Calculated properties

According to RPBE + dilute-defect thermodynamics, Al_Cu in Cu₂Al₃ (No. 164) (remark: not checked against measurements) has an effective (Arrhenius) formation energy at 300 °C (stoichiometric crystal) of 1.20 eV, an effective (Arrhenius) formation energy at 300 °C (0.2 at.% excess Al) of 1.18 eV and an effective (Arrhenius) formation energy at 300 °C (0.2 at.% excess Cu) of 1.22 eV. At the r²SCAN + dilute-defect thermodynamics level, Pd_Si in palladium monosilicide (No. 62) (remark: not checked against measurements) shows an effective (Arrhenius) formation energy at 300 °C (stoichiometric crystal) of 1.67 eV, an effective (Arrhenius) formation energy at 300 °C (0.2 at.% excess Pd) of 0.05 eV and an effective (Arrhenius) formation energy at 300 °C (0.2 at.% excess Si) of 3.13 eV.